Calculated properties

Compound	Case	Method	Remark	Result
isolated Sn adatom at a close-packed step edge of W(110)	-	RPBE	the same calculation in r2SCAN+rVV10 missed its lab check on barriers	activation energy for adatom hopping on the upper terrace 0.400 eV; energy barrier for hops parallel to the step, at its lower edge 0.337 eV; energy barrier for an adatom at the upper step edge to hop down to the lower terrace 0.622 eV; Ehrlich–Schwoebel barrier for hopping (step-descent saddle energy minus terrace saddle energy) 0.424 eV
gaseous P(SiMe3)Cl2	name: dichloro(trimethylsilyl)phosphine	ωB97X-D3(BJ)	-	ZPE 3.168 eV
the gas-phase dissociative ionization e⁻ + GeCl3(OSiH3) → GeCl3⁺ + SiH3O + 2 e⁻	-	CCSD(T)//ωB97X-D3(BJ)	not checked against measurements	thermodynamic threshold energy at 0 K 12.97 eV
α-cristobalite SiO2(101) slab bearing 4.9 single silanols (≡Si-OH) per square nanometer of surface	band of the symmetric Si-C stretch of CH3 bonded to Si (mixed with the symmetric Si-O stretch of O bonded to two Si; one mode per cell) at the reacting site before the step O-SiMe3* + Si2Cl6 → O-Si(SiCl3)Cl2* + SiMe3Cl (earlier: SiMe3(NMe2) binds at O-H and loses NMe2 as HNMe2; SiCl3 = trichlorosilyl), 1.6 nm² cell	GGA-PBEsol	-	average length of the stretching bonds 1.864 Å
gaseous Rh(acac)(chd)	name: (acetylacetonato)(1,3-cyclohexadiene)rhodium	binary-encounter-Bethe (BEB) theory on G0W0 levels//ωB97X-D3(BJ)	not checked against measurements	total electron ionization (EI) cross-section maximum 39.8 Å²; peak position of the electron-impact ionization cross section 74 eV
H-covered GaN(000-1)	neutral S atom on N's site, H on three top atoms in four, 1.05 nm² cell	r²SCAN+rVV10	the polar slab has an unscreened field	bond length averaged over all bonds from a third-atomic-layer S atom to the host lattice 2.30 Å
Ge on Si's site near the interface of SiO2 on Si0.75Ge0.25(001) strained to Si	3.0 Å into the amorphous SiO2 from interface 1, at a site bonded to 4 O, Fermi level at the VBM of Si0.75Ge0.25, against Ge and Si	r²SCAN	one site in one model; not checked against measurements	E_form(q = 0) 3.84 eV
the reaction H2* + Cl* → HCl* + H* on Si-terminated tetragonal WSi2(112) precovered with 8.0 Cl per nm²	1.24 nm² cell	r²SCAN+rVV10//rev-vdW-DF2	the same calculation in rev-vdW-DF2 missed its lab check on clean surfaces' barriers; the surface itself rearranges; the layer rearranges into a lower form than its reference; the layer has a lower arrangement that the search missed; the barrier may be too high, as the path starts above the reactants' lowest state; may include a further rebuilding of the surface; DFT didn't follow the whole path	activation energy relative to the separately adsorbed reactants 1.34 eV
a-InGaZnO4	In atom (neighbours O at 2.15, 2.17, 2.19, 2.40 and 2.59 Å; H at 1.71 Å; nearest metal Zn at 3.00 Å; 1.71 Å from the defect) at an O vacancy holding one H (charge -1; as H on metal; the missing O was bonded to 1 In and 2 Ga; nearest metals Ga at 1.7 Å, Ga at 1.8 Å, In at 2.4 Å, Zn at 2.8 Å and Zn at 3.2 Å)	r²SCAN ΔSCF	not checked against measurements; a learned potential made the glass; metals trap two of the electrons, and in HSE06 such forms are almost never as stable as charge +1; without the cell's charged background, about 0.2 eV higher per unit of positive charge	In 3d chemical shift in binding energy, referenced to the average of all In sites in the defect-free film -0.23 eV
zinc-blende ZnSe	vacant Zn site, in its lowest form at each charge	HSE06	a charge isn't stable at this strain; not checked against measurements	shift of the defect formation energy on +1.5% hydrostatic volume change, q = -1, Fermi level pinned at the valence band maximum 47 meV; formation energy shift for q = -1 at EF = EV under +2% in-plane biaxial strain on (001), energetically preferred orientation -67 meV; strain-induced shift in formation energy for the lowest-energy defect orientation, uniaxial stress along [110], -1% strain, q = -1, EF = E_VBM -81 meV; strain-induced shift in formation energy for the lowest-energy defect orientation, uniaxial stress along [110], +1% strain, q = -1, EF = E_VBM -24 meV
CH2C(O)CHC(CH2)O on Rh(100)	-	RPBE//rev-vdW-DF2	the same calculation in rev-vdW-DF2 missed its lab check	formation energy relative to CH4(g), H2O(g) and H2(g) 6.66 eV
superlattice of alternating (001) layers of anatase TiO2 and SiO2	2 and 1 cation planes in turn, stress-free, space group C2/c, the ideal anatase cell's axes a ≤ b	LDA	the same calculation in r2SCAN+rVV10 missed its lab check	soft-mode frequency ωs in the a direction 394 1/cm; soft-mode frequency ωs in the b direction 394 1/cm; soft phonon frequency for polarization along c 478 1/cm; soft-mode dielectric strength normalised to the sum over all polar phonons (E ∥ a) 0.12; relative contribution of the soft mode to the lattice dielectric constant along b 0.12; soft-mode fraction of the ionic dielectric tensor component ε_ion,cc 0.81